orthorhombic NiSi (Pnma, orthorhombic), unsupported (001) film with a thickness of 1.11 nm, made, 16-atomic-layer slab, both surfaces Si-terminated, unrelaxed spacing of 0.59 Å to the subsurface Ni layer, ordered F adlayer (5.9 atoms/nm²) on the top surface, T = 300 K, transport along [100] | PBEsol on rescaled r2SCAN geometries (remark: not checked against measurements) | ballistic electrical conductance per unit width with a rigid -0.2 eV shift of the Fermi level 5.51 G₀/nm | ballistic electrical conductance per unit width with a rigid -0.1 eV shift of the Fermi level 6.12 G₀/nm | ballistic electrical conductance per unit width with a rigid +0.1 eV shift of the Fermi level 6.79 G₀/nm | ballistic electrical conductance per unit width with a rigid +0.2 eV shift of the Fermi level 6.55 G₀/nm
tetragonal HfSiO4 (I4_1/amd, tetragonal), germanium incorporated on the hafnium sublattice (Ge_{Hf}), total spin moment of 1 μB in the -1 charge state and 0 μB in the -2 charge state | DFT-r2SCAN (remark: one charge is never the lowest (negative U); such values missed their lab check) | FWHM at 0 K of the luminescence from electron capture by a centre of charge -1 0.62 eV | full width at half maximum of the emission band at 0 K for hole capture at charge -2 0.51 eV
alpha-quartz GeO2, scandium incorporated on the germanium sublattice (Sc_{Ge}) | r2SCAN with HSE06 band edges (remark: a further charge may be stable; this method missed its lab check) | highest thermodynamically stable charge state 3 e | lowest stable charge state -1 e
In-doped rutile TiO2 with 2 In replacing Ti and 1 O vacancy per 24 formula units, lowest-energy configuration found, zero stress, space group P1 | DFT-PBEsol (remark: not checked against measurements; the rutile cell can't hold a distortion that may lower it) | lowest Γ-point optical phonon frequency (71-atom cell, no LO-TO splitting) 29 cm⁻¹ | frequency of the highest zone-center optical mode (71 atoms per cell, no LO/TO splitting) 843 cm⁻¹
α-Al2O3 (R-3c), interstitial Ta, net spin 2 μB at charge -1 and 1 μB at charge -2, in a metastable form at charge -2 | DFT-HSE06 (remark: one charge is never the lowest (negative U); the spin is unsure; such values missed their lab check) | energy released on relaxing charge state -1 from the equilibrium geometry of charge state -2 to its own 1.13 eV | Huang–Rhys S of the final charge state -1 after a vertical transition at the geometry of charge state -2 19 | 1D effective phonon energy ħΩ, charge -1, -1/-2 CCD 47 meV | energy released on relaxing charge state -2 from the equilibrium geometry of charge state -1 to its own 1.11 eV | Huang–Rhys S of the final charge state -2 after a vertical transition at the geometry of charge state -1 19 | 1D effective phonon energy ħΩ, charge -2, -1/-2 CCD 47 meV
bare (110)-oriented tantalum surface, F atom (bonded to 3 Ta of the surface; one of 2 alike) of reacted XeF2 (split into Xe (with no bond to the surface) and 2 × F (on Ta)), surface coverage 0.81 nm⁻² | r2SCAN+rVV10 (remark: other products may be lower) | shortest adsorbate–surface F–Ta distance 2.19 Å | maximum F–Ta bond distance to the substrate 2.31 Å | Δz above the uppermost heavy atom of the adsorbate-free surface 1.4 Å
cubic C (Fd-3m, cubic), germanium-vacancy complex (Ge_{C}–V_{C}), charge -1, spin 1/2, about C2h symmetry, nucleus: C with 4 C at 1.52 to 1.55 Å, 2.44 Å from the atom with the most spin, mean of 4 alike | r2SCAN on HSE06 geometries | ∫(ρ↑ − ρ↓) dV over the atom's Voronoi cell 0.015 electrons
GaMe3 adsorbed on GaAs(110), with one OH on each top Ga and one H on each top As, coverage 0.74 per nm², reacted: split into GaC2H7O (with OH from the surface, unbound) and CH3 (on Ga), 1 Ga-C bond opened | HSE06-D3//r2SCAN+rVV10 (remark: not checked against measurements; the surface is metastable, as it has a lower form; other products may be lower) | reactive adsorption energy relative to the gas-phase molecule (negative = exothermic) -1.68 eV
SiMe3(NMe2) adsorbed on α-quartz SiO2(0001) with 9.7 F per nm², 0.70 intact molecules per nm² | r2SCAN+rVV10 | shortest bond from adsorbate N to surface Si 2.05 Å | largest change in d(Si–N) from the free to the adsorbed molecule 0.119 Å | largest change in d(C–N) from the free to the adsorbed molecule 0.039 Å | largest change in d(Si–C) from the free to the adsorbed molecule -0.019 Å
amorphous Ga-Zn oxide (Ga:Zn = 2:1), O atom (bonded to 3 Ga at 1.85 to 1.89 Å), defect-free, quenched sample 5 | LAK on r2SCAN geometries (remark: such values missed their lab check; a learned potential made the glass) | ¹⁷O quadrupole coupling constant (C_Q) 5.85 MHz
amorphous InGaZnO4 (a-InGaZnO4), O atom (bonded to 1 In and 2 Ga; 3.04 Å from the defect) at an O vacancy with one H 2.3 Å away (charge -1; as H on metal; the missing O was bonded to 3 In and 1 Ga; the metals nearest to the vacant site are In at 1.9 Å, In at 1.9 Å, Ga at 2.1 Å, In at 2.6 Å and Ga at 3.6 Å) | LAK on r2SCAN geometries (remark: such values missed their lab check; a learned potential made the glass; it may ionize in a larger cell; metals trap two of the electrons, and in HSE06 such forms are almost never as stable as charge +1) | ¹⁷O quadrupole coupling constant (C_Q) 5.38 MHz
an O vacancy near the interface of amorphous La2O3 on amorphous HfO2, 1.5 Å into the amorphous La2O3 from interface 2, at a site bonded to 1 Hf + 2 La | TASK (remark: one site in one model; a lower structure may be missing; the same calculation in HSE06 missed its lab check) | trap energy ET − EV for the +2/+1 transition, with respect to the a-La2O3 valence band 3.35 eV
amorphous InGaO_x (In/Ga = 3/1), O atom (of a hydroxyl; neighbours In at 2.13 Å (which has 6 O), Ga at 2.20 Å (5 O), In at 2.25 Å (6 O); H at 0.974 Å; 0.97 Å from the defect) at interstitial H (charge +1; as a hydroxyl; nearest metals Ga at 2.2 Å, In at 2.6 Å, In at 2.6 Å, In at 2.7 Å and In at 2.7 Å), 1 eV broadening, energies calibrated against the measured ZnO peak | r2SCAN with a full core hole (remark: such values missed their lab check; a learned potential made the glass) | photon energy at which the O K-edge absorption cross section first reaches 0.25 Mb 533.37 eV | intensity-weighted mean energy of the O K-edge absorption (528–548 eV) 539.78 eV | E_peak (O K-edge XAS, peak 1 of 5) 535.4 eV | hν at the 2nd of 5 O K-edge absorption maxima 537.5 eV | O K-edge XANES peak position (peak 3 of 5) 540.0 eV | oxygen K-edge absorption peak energy (4th of 5 peaks) 542.0 eV
Al0.25Ga0.75N coherently grown on (0001)-oriented GaN, N atom (bonded to 3 Ga at 1.87 to 1.98 Å and 1 Al at 1.94 Å; 3.3 Å from the defect's centre; 4.2 Å into the Al0.25Ga0.75N from the interface at the N face (000-1) of GaN) at an N vacancy (charge +3; 4.1 Å into the Al0.25Ga0.75N from the interface at the N face (000-1) of GaN) in a stack | HSE06 ΔSCF (remark: atoms' shifts narrowly missed their lab check; one small model of the interface; the alloy is an ordered stand-in; includes this model's interface dipole) | N 1s binding energy shift referenced to the average in the interior of defect-free GaN 1.30 eV
amorphous InZnO_x (In/Zn = 1/3), O atom (bonded to 2 In and 2 Zn; 3.32 Å from the defect) at an O vacancy (charge +2; the missing O was bonded to 1 In and 3 Zn; nearest metals Zn at 2.1 Å, Zn at 2.1 Å, In at 2.5 Å, Zn at 2.8 Å and In at 3.3 Å) | DFT-r2SCAN (remark: such values missed their lab check; a learned potential made the glass) | ¹⁷O quadrupole coupling constant (C_Q) -2.56 MHz | η (EFG) 0.28
HF attack on a Si(OH)3-OSi(OH)3 cluster representing SiO2 with Si–O bond rupture in aqueous medium, no further explicit solvent waters, etchant at 1 M, associative pathway | r2SCAN-D4/SMD//B3LYP-D4 (remark: this method missed its lab check; the change with temperature is unreliable) | base-10 logarithm of the per-bond Eyring rate in s⁻¹ at 80 °C and an etchant concentration of 1 mol L⁻¹ -0.8
hexagonal Al3Ir (P6_3/mmc, hexagonal), unsupported (11-20) film with a thickness of 0.21 nm, made, 1 atom thick, at 300 K, current in the [0001] direction | PBEsol + non-self-consistent spin-orbit coupling on rescaled r2SCAN geometries (remark: not checked against measurements; partly reconstructed from the ideal cut) | conductance per unit width in the ballistic limit 2.14 G₀/nm | ballistic conductance per unit cross-sectional area 0.778 ×10¹⁵ S/m² | ballistic conductance per area normalized to the bulk value 2.06 | (σ/τ)/(σ/τ)_bulk at equal constant τ 1.67
the reaction Si2H6* → 2 SiH3* on Mo(110) precovered with 8.9 Cl per nm², 1.12 nm² cell | RPBE//rev-vdW-DF2 (remark: the layer rearranges into a higher form than its reference, and a lower one may exist; any barrier to entering the layer is left out; only an estimate, as no saddle converged) | transition-state energy referenced to the vapor-phase reactant 2.71 eV
clean monoclinic HfO2 (-111) surface, reaction H2S → SH* + H* (dissociative adsorption), cell area 1.31 nm² | HSE06-D3(BJ)//r2SCAN+rVV10 | calculated energy gap of the unreacted thin slab including surface states 5.62 eV | energy of the slab's highest occupied state with respect to vacuum prior to reaction -7.55 eV | lowest unoccupied eigenvalue of the slab prior to the step (E_vac = 0) -1.94 eV | calculated gap between the highest occupied and lowest unoccupied levels of the thin slab at the transition state (surface states included) 5.59 eV | calculated band gap of the thin slab with adsorbed products (surface states included) 4.27 eV
the reaction SiCl4* → SiCl3* + Cl* on Ru/Si-terminated CsCl-type RuSi(110) precovered with 6.2 Cl per nm², 0.97 nm² cell | optB88-vdW//rev-vdW-DF2 (remark: the same calculation in rev-vdW-DF2 missed its lab check on clean surfaces' barriers; the search may have missed a lower arrangement of the layer; DFT didn't follow the whole path) | Ea from the adsorbed reactant 1.55 eV | transition-state energy referenced to the vapor-phase reactant 1.09 eV
a free-standing (-111) film of 6 cation layers cut from monoclinic (P21/c) ZrO2, bare, doped with 2 Sm for Zr and 1 O vacancy per 44 Å² cell, dopants in the middle layers | one-shot HSE06 on r2SCAN+rVV10 orbitals and geometries (remark: not checked against measurements; the k-mesh can miss a band edge; 4f levels left out) | E_vac − E_VBM at the surface with the higher E_vac 7.61 eV | surface ionization potential on the side where the vacuum level lies lower 7.09 eV | electron affinity (EA) at the higher-vacuum-level face 2.94 eV | EA (lower-vacuum-level face) 2.42 eV | calculated Eg (counting any surface states) 4.68 eV
amorphous InZnO_x (In/Zn = 1/2), O atom (bonded to 4 Zn; 3.46 Å from the defect) at an O vacancy with one H 2.4 Å away (charge -1; as H on metal; the missing O was bonded to 2 In and 2 Zn; the metals nearest to the vacant site are In at 1.8 Å, Zn at 2.2 Å, In at 2.4 Å, Zn at 2.4 Å and Zn at 3.5 Å) | DFT-r2SCAN (remark: such values missed their lab check; a learned potential made the glass; it may ionize in a larger cell; metals trap two of the electrons, and in HSE06 such forms are almost never as stable as charge +1) | ¹⁷O quadrupole coupling constant (C_Q) 1.97 MHz | η (EFG) 0.23
bare TiC(100), ordered monolayer of the amine C12H27N (R-NH2 → RNH2*, R = dodecyl), 3.57 molecules per nm², 1 per cell | r2SCAN+rVV10 on rev-vdW-DF2 geometries (remark: this kind of calculation missed its lab check; such changes were mostly too negative) | work function change upon coating -2.02 eV
TiN (Fm-3m, cubic), ordered substitutional alloy with O occupying 1/8 of the N sites, neutral Ti8N7O cell of symmetry Fm-3m, in tension along [100], other stresses relaxed | DFT-r2SCAN (remark: not checked against measurements; earlier instabilities weren't tested; the pure host has one before its peak) | ideal tensile strength (first maximum of the true stress) 29.7 GPa | engineering tensile strain at peak stress 12.5 % | solute-induced relative change in the host's ideal strength in tension -6.6 %
*Al(CH3)2Cl + *RuF5 → *Al(CH3)2ClF + *RuF4 on the mixed Al/Ru-terminated RuAl(110) surface | harmonic transition-state theory on optB88-vdW//rev-vdW-DF2 (remark: the same calculation in rev-vdW-DF2 missed its lab check on barriers; the path may rise further; only an estimate, as no saddle converged; further bonds break past the saddle) | common logarithm of the rate constant of the forward reaction in s⁻¹ per site, at 200 °C and unit coverages 8.2 | common logarithm of the rate constant of the forward reaction in s⁻¹ per site, at 300 °C and unit coverages 8.8 | common logarithm of the rate constant of the forward reaction in s⁻¹ per site, at 400 °C and unit coverages 9.2
Ru(0001) with no preadsorbed species, band of the bend of CH bonded to two C and Co (mixed with the skeletal bend at CH bonded to two C and Co; the 6th highest in wavenumber of 6 such; 5 modes per cell) at the reacting site after the step CoCp(CO)2 → Co(C5H5)(CO)* + CO*, 1.0 nm² surface cell | DFT-PBEsol (remark: not checked against measurements; the product may have lower forms) | IR intensity per cell with the field normal to the surface 29 km/mol
amorphous SiO2 with an amorphous Al2O3 overlayer, O atom (bonded to 3 Al at 1.76 to 1.81 Å; 3.2 Å from the defect's centre; 0.3 Å into the amorphous Al2O3 from the interface) at interstitial H (charge +1; 1.5 Å into the amorphous SiO2 from the interface) in a stack | DFT-HSE06 (remark: one small model of the interface; includes a wider rearrangement of the stack) | IAO-derived net atomic charge q(O) in the ground state -0.91 e
Zn/Si co-doped zinc-blende Al0.67Sc0.33N (4.17% Zn and 4.17% Si, as fractions of cation sites), unstressed, disorder represented by a single Al28Sc16Si2Zn2N48 quasirandom cell | DFT (LDA) (remark: not checked against measurements) | lattice parameter a 4.493 Å
RuTi (Pm-3m), Ni migration by the vacancy mechanism, on Ru's site, paired with a vacancy of Ru, rich limits set by the pure elements or spontaneous vacancies, ignoring other compounds | optB86b-vdW on r2SCAN geometries (remark: the same calculation in r2SCAN missed its lab check; an upper bound; diffusion in real samples may be far faster) | activation energy of diffusion with equilibrium vacancies, Ru-rich 6.44 eV | activation energy of diffusion with equilibrium vacancies, Ti-rich 4.91 eV
rhombohedral LaAlO3 (R-3c, rhombohedral), pair made of nitrogen incorporated on the oxygen sublattice and nitrogen incorporated on the oxygen sublattice (N_{O}–N_{O}), most stable geometry for each charge state | DFT-r2SCAN (remark: rough, as the host's stress is far from linear; depends on the cell's size; not checked against measurements) | V_rel (q = +4, EF = VBM) 19.3 Å^3 | Ω_rel for q = +4 with EF at the conduction-band minimum 15.5 Å^3 | change in formation energy per unit tensile biaxial strain in the (001) plane for charge state +4 with the Fermi level at the valence band maximum -310 meV/% | strain derivative of the defect formation energy for uniaxial stress along [100] (tensile strain positive), charge state +4, EF at the VBM, minimum over defect orientations -102 meV/% | maximum strain derivative of the defect formation energy over orientations, uniaxial tension along [100], charge state +4, Fermi level at the VBM -43 meV/%
Si(001)/SiO2/Hf0.5Zr0.5O2 stack, O atom (bonded to 1 Si at 1.61 Å and 1 Zr at 1.97 Å with an angle of 125°; 5.1 Å from the defect's centre; 2.2 Å into the amorphous SiO2 from the SiO2/Hf0.5Zr0.5O2 interface nearest the channel's lower face) at interstitial H (charge -1; 1.8 Å into the amorphous SiO2 from the SiO2/Hf0.5Zr0.5O2 interface nearest the channel's lower face) in a stack | r2SCAN ΔSCF on HSE06 geometries (remark: atoms' shifts narrowly missed their lab check; one small model of the interface) | ΔEB(O 1s) relative to the same atom in the defect-free system -0.34 eV
Pd2Si (P-62m), Fe2P-type structure, in tension along [2-1-10], other stresses relaxed | DFT-r2SCAN | lateral strain normal to both the tensile axis and [0001] at 1% elongation -0.3 % | lateral strain normal to both the tensile axis and [0001] at 2.5% elongation -1.0 % | lateral strain normal to both the tensile axis and [0001] at 5% elongation -2.0 % | lateral strain normal to both the tensile axis and [0001] at 7.5% elongation -2.8 % | lateral strain normal to both the tensile axis and [0001] at 10% elongation -3.3 % | lateral strain normal to both the tensile axis and [0001] at 12.5% elongation -3.7 %